Computed values

compound; case; functional; remark; result
wurtzite gallium nitride; Mo incorporated on the Ga sublattice, ground-state structure at each charge state q; HSE06; not checked against measurements; "relaxation volume of the defect with charge +2, electron chemical potential at the VBM 5.5 Å3; relaxation volume in charge state +2 with the Fermi level at the conduction band minimum 17.7 Å3; rate of change of the formation energy with equibiaxial tensile strain in (001), charge +2, Fermi level at the top of the valence band -178 meV/%; dE_f/dε for uniaxial stress ∥ [100] (ε > 0 in tension, q = +2, EF = E_VBM, min. over orientations) -65 meV/%; formation energy change per unit tensile strain under [100] uniaxial stress, highest value over orientations, q = +2, EF at the valence band maximum -51 meV/%"
gas-phase dissociation Sb(vinyl)⁺ → Sb⁺ + C2H3; -; ωB97M-V//ωB97X-D3(BJ); "not checked against measurements; an atom's spin-orbit lowering may be too small"; dissociation energy D_0 3.30 eV